First-principles data

When Al(N(CH3)2)I adsorbed on Al/Cu-terminated θ-CuAl2(101) is calculated with RPBE//rev-vdW-DF2 (remark: the same calculation in rev-vdW-DF2 missed its lab check), the E_f [Al(s)/CH4(g)/NH3(g)/HI(g)/H2(g) references] is 0.47 eV.
When a substitutional gallium dopant adjacent to a substitutional gallium dopant in diamond cubic Si (Fd-3m, No. 227) (N↑ − N↓ equivalent to 1 μB at q = -1 and 0 μB at q = -2) is calculated with DD-r2SCAN + one-dimensional multiphonon theory with HSE06 coupling (remark: the pair isn't bound at some charges; from an extrapolated curve; other routes probably dominate; such values missed their lab check badly, and real capture can be far faster), the hole-capture cross section of the -2 charge state at 300 K, direct multiphonon process is 3.5e-21 cm².
When an O atom (bonded to 1 In and 3 Zn; 3.36 Å from the defect) at interstitial H (charge -1; as a hydroxyl; nearest metals Zn at 2.4 Å, Zn at 2.5 Å, In at 2.7 Å, In at 2.9 Å and In at 3.0 Å) in amorphous multicomponent oxide with In, Ga and Zn cations in a mole ratio of 2:1:2 is calculated with HSE06 on r2SCAN geometries (remark: such values missed their lab check; a learned potential made the glass; it may ionize in a larger cell; metals trap two of the electrons, and in HSE06 such forms are almost never as stable as charge +1; includes a lasting rearrangement of the glass), the electric quadrupole coupling constant C_Q of the O-17 nucleus is -3.08 MHz.
When an O atom (neighbours In at 2.08 Å (which has 4 O), In at 2.22 Å (6 O), In at 2.25 Å (6 O), In at 2.31 Å (5 O)) in amorphous ternary oxide containing indium and zinc in a mole ratio of 2 to 1 (no defects, quench #8, broadening = 1 eV, energy calibrated to expt. ZnO peak) is calculated with r2SCAN with a full core hole (remark: such values missed their lab check; a learned potential made the glass), the rising-edge energy at 0.25 Mb in the O K-edge absorption spectrum is 531.48 eV, the normalized first moment of the O K-edge XAS spectrum over 528–548 eV is 538.35 eV, the O K-edge NEXAFS peak position (1st of 3) is 533.7 eV, the energy of the 2nd of 3 maxima in the oxygen K-edge X-ray absorption spectrum is 537.9 eV and the energy position of peak 3 of 3 in the O K-edge absorption spectrum is 546.5 eV.